Computed values

a single W adatom at an A step (with a square microfacet) of Re(0001) | r²SCAN+rVV10 | step attachment energy at the ascending step edge, relative to the terrace (negative if bound to the step) -1.205 eV
a single Cr adatom at an A step (with a square microfacet) of Au(111) | RPBE | step attachment energy at the ascending step edge, relative to the terrace (negative if bound to the step) -0.668 eV